[r²SCAN+rVV10] MeSH adsorbed on bare NiAl(110), coverage 1.08 per nm², intact: net charge of the adsorbed species by Bader partitioning = 0.05 e, Δφ upon adsorption = -0.94 eV
[r²SCAN on r²SCAN+rVV10 geometries] hydroxylated monoclinic ZrO2(-111), with 4.5 bridging OH per nm², N atom (in C7H11HfN; bonded to 2 C and Hf, and to Zr of the surface) of the adsorbed product of the step O-H* + O-Hf(C5H5)(NMe2)2* → (O)2Hf(C5H5)(NMe2)* + HNMe2 (earlier: HfCp(NMe2)3 binds at O-H and loses NMe2 as HNMe2), coverage 0.75 per nm² (remark: the product may have lower forms): Bader charge on N in the ground state = -1.29 e, final-state Bader charge of N, including the core-hole charge = -1.20 e, Bader electron gain ΔN of the adsorbate in response to core ionization (overestimates the transferred charge) = 0.22
[LC-ωPBE-D3(BJ)/SMD//B3LYP-D4] cleavage of the Zn–O bond of the Zn(OH)(H2O)2–OZn(OH)(H2O)2 cluster by HBr in aqueous solution (model of In, Ga, Zn or Sn oxide, e.g. IGZO or ITO), route starting with metal binding of the new group, in 1 M pre-associated etchant with 3 extra explicit solvent waters (remark: this method missed its lab check; the metal has fewer neighbors than in many solids, so may react far more easily than its film; the metal may hold too few waters; ωB97M-V's barriers on metals are below measured ones; forms with a further bridge, which can be much lower, were left out): Gibbs free energy barrier at 25 °C (largest rise from the reactants or any preceding minimum) = 40.3 kJ/mol, log10(k_Eyring/s⁻¹) per bond at 25 °C with 1 mol/L pre-associated etchant = 5.7
[DFT-PBEsol] perovskite PrAlO3, stress-free, space group R-3c, pseudocubic axes a ≤ b ≤ c, single domain at 0 K and fixed strain: lowest principal static k-value = 20.9, principal static dielectric constant ε2 (ε1 ≤ ε2 ≤ ε3) = 20.9, largest principal static dielectric constant = 30.9
[ωB97M(2) with measured sublimation enthalpies and rev-vdW-DF2's formation energy of the solid] the reaction RuH2(PF3)4(g) + 1/2 [AlCl3]2(g) + 1/2 H2(g) → RuAl(s) + 4 PF3(g) + 3 HCl(g) (remark: the same calculation in ωB97M-V missed its lab check): ΔHr at 298 K = 5.09 eV
[HSE06 on r²SCAN geometries] low-density non-crystalline InGaZnO4 (mass density 4.75 g/cm³), O atom (bonded to 1 In, 1 Ga and 1 Zn at 1.90 to 2.12 Å), no defects, quench #5 (remark: such values missed their lab check; a learned potential made the glass): C_Q(¹⁷O) = 5.89 MHz
[DFT (r2SCAN)] monoclinic hafnium dioxide, interstitial hydrogen atom next to an oxygen self-interstitial, charge state -1: Bader charge of one O atom 2.7 Å from the defect center = -1.28 e, Bader charge of one O atom 2.8 Å from the defect center = -1.29 e, average Bader charge of 2 Hf atoms 2.9 Å from the defect center = 2.63 e, Bader charge of one O atom 2.9 Å from the defect center = -1.36 e, Bader charge of one Hf atom 3.1 Å from the defect center = 2.62 e, Bader charge of one O atom 4.4 Å from the defect center = -1.35 e
[hybrid DFT (HSE06)] ceria (CeO2) (Fm-3m), Zn on Ce's site: closest zinc–oxygen distance, charge state +1 = 2.01 Å, Δr(Zn) from the lattice site, q = +1 = 0.77 Å, closest zinc–oxygen distance, charge state 0 = 2.02 Å, Δr(Zn) from the lattice site, q = 0 = 0.59 Å, closest zinc–oxygen distance, charge state -2 = 2.06 Å, Δr(Zn) from the lattice site, q = -2 = 0.66 Å
[r²SCAN+rVV10] ZnO, layered hexagonal, buckling suppressed by constraint, Ca dopant on 33.3% of cation sites, fully relaxed Zn32Ca16O48 supercell, one special quasi-random structure (remark: not checked against measurements): a-axis lattice parameter = 3.579 Å, unit-cell dimension along the c axis = 4.589 Å
[optB88-vdW//r²SCAN+rVV10] non-crystalline Si3N4 with 4.3 surface NH2 and 4.3 surface NH per square nanometer, reaction N-H* + MoCl5 → N-MoCl4* + HCl at a full inhibitor layer of acetylacetone (enol) (bound by Hacac + NH2* → C5H7O2* + NH3; 3.4 per nm²), less one molecule per cell,, in-plane cell area 1.16 nm² (remark: not checked against measurements; from a constrained structure, not a true saddle; its edge-sharing tetrahedra may be unusually reactive; one patch of a glass that a learned potential made; the slab has a lower form; the true top may be higher): apparent activation energy relative to the separated reactants = 0.08 eV, barrier height measured from the adsorbed state = 1.68 eV, ΔE‡ shift of the TS level by the inhibitor (inhibited − uninhibited, best site on each) = 1.10 eV
[ωB97M-V//ωB97X-D3(BJ)] ZrF4⁻(g) → ZrF3⁻(g) + F(g) (remark: not checked against measurements): dissociation energy (T = 0 K) = 6.25 eV
[DFT-PBEsol] wurtzite AlN with Hf on 12.5% of the cation sites and compensating vacancies on 4.17% of the cation sites, stress-free, one quasi-random Al40Hf6N48 cell, lowest unconstrained path found for polarization reversal in 48 formula units (remark: not checked against measurements): ΔEsw (switching barrier) = 67.6 meV per formula unit